First-principles data

Compound  System  Method  Minimum adsorbate–surface C–Ir distance [Å]  Minimum adsorbate–surface H–Ir distance [Å]  max. C-H bond length (adsorbate) [Å]
CH3 adsorbed on Ir(211) precovered with 1.6 hfac per nm²  1.82 nm² cell, hfac: hexafluoroacetylacetonate  rev-vdW-DF2  2.10  1.89  1.19